graphite (C) (P63/mmc), -4.5% uniaxial strain along [11-20]; HSE06 hybrid DFT; computed Eg: 0.0 eV [lab value: unstrained C (graphite, P63/mmc): band gap = 0.0 eV (0 K)]
tetragonal platinum(II) sulfide, under 2.5 GPa; DFT (PBEsol); second-order elastic constant C33: 349.2 GPa; second-order elastic constant C44: 26.26 GPa; ν (Hill average): 0.407; polycrystalline longitudinal elastic wave velocity vl: 4.410 km s⁻¹; aggregate shear-wave velocity VS: 1.748 km s⁻¹; θD^el: 225.2 K